First-principles data

monoclinic HfO2, V_O–C_O center, on the O site with 3 Hf neighbours at a mean 2.08 Å and the O site with 3 Hf neighbours at a mean 2.08 Å, net spin 1 μB at charge +3 and 0 μB at charge +2, in a metastable form at charge +2 by DD-r²SCAN (remark: it has rearranged away from the named sites; one charge is never the lowest (negative U); such values missed their lab check) → vertical emission energy for radiative capture of an electron by the defect in charge state +3 2.05 eV, vertical absorption energy for exciting an electron from the defect at charge +2 to the conduction band 4.49 eV